Simulation summary

r2SCAN+rVV10 gives rock-salt YS (Fm-3m) an E_f of -2.31 eV atom⁻¹.